Computed values

* self-trapped holes (a peroxide at charge +2) in amorphous InGaZnO4 (cooled at 3 K/ps), on atoms within a few Å of an O site at the top of the valence band, originally bonded to Ga at 1.86 Å, Zn at 1.88 Å, In at 2.10 Å, Zn at 2.15 Å: HISS (remark: a learned potential made the glass; not checked against measurements, and a related check on crystals missed; one site in one model) (0/2+) thermodynamic transition level below the conduction band edge 2.10 eV, (0/2+) thermodynamic transition level above the valence band edge 1.40 eV